First-principles data

compound	space group	theory	DMFT fractional weight of one magnetic ion species in the states at the poorer gap edge [%]
NiSO4	Cmcm	PBEsol+DMFT at 600 K	68
CaFeF5	P21/c	PBEsol+DMFT at 600 K	60